According to transition-state theory on ωB97M-V//r²SCAN+rVV10, bis(cyclopentadienyl)dimethylhafnium adsorbed on a full inhibitor layer of butylphosphonic acid (bound by BuPO3H2 + OH* → PC4H10O3* + H2O; 3.4 per nm²), less one molecule per cell, on amorphous SiO2 with 4.1 OH per nm² (1.45 nm² cell, gas at 10 Pa) (remark: not checked against measurements; one patch of a glass that a learned potential made; the slab has a lower form; with estimated vibrations) has a log10(θ) at adsorption-desorption equilibrium for the intact molecule, 250 °C, reactions ignored of -5.9.